First-principles data

| Formula | Space group | System | Functional | Result |
|---|---|---|---|---|
| ordered In1.5Ga0.5PBi | Amm2 | - | MACE-MPA-0 (machine-learned potential) | G_Hill 12.50 GPa; Young's modulus (Voigt–Reuss–Hill average) 34.30 GPa; Poisson's ratio from the Hill-averaged bulk and shear moduli 0.372; aggregate compressional wave velocity V_P 3.210 km/s; polycrystalline shear wave velocity 1.450 km/s; elastic-constant Debye temperature T_D 154.6 K |
| CsCl-type AlPd | - | on the lattice of PdGa | PET-OMAD-S (machine-learned potential) | G_Hill 49.92 GPa; Young's modulus (Voigt–Reuss–Hill average) 133.9 GPa; single-crystal elastic constant C11 175.6 GPa; single-crystal elastic constant C12 122.2 GPa; single-crystal elastic constant C44 75.76 GPa; Poisson's ratio from the Hill-averaged bulk and shear moduli 0.341 |
| Bi2Cs | Fd-3m | on the lattice of RbBi2 | MACE-MPA-0 (machine-learned potential) | G_Hill 12.71 GPa; Young's modulus (Voigt–Reuss–Hill average) 34.14 GPa; single-crystal elastic constant C11 56.59 GPa; single-crystal elastic constant C12 26.09 GPa; single-crystal elastic constant C44 11.25 GPa; Poisson's ratio from the Hill-averaged bulk and shear moduli 0.343 |
| Cu2GeSeS2 | Cc | - | PBEsol | G_Hill 33.03 GPa; Young's modulus (Voigt–Reuss–Hill average) 87.01 GPa; Poisson's ratio from the Hill-averaged bulk and shear moduli 0.317; aggregate compressional wave velocity V_P 4.961 km/s; polycrystalline shear wave velocity 2.567 km/s; elastic-constant Debye temperature T_D 321.0 K |